First-principles data

When BeHg3TeS3 (No. 160) is calculated with PET-OMat-S (machine-learned potential), the average volume per atom is 25.6 A^3/atom.
When Mg5Zn (No. 189) is calculated with LAK, the average volume per atom is 20.7 A^3/atom.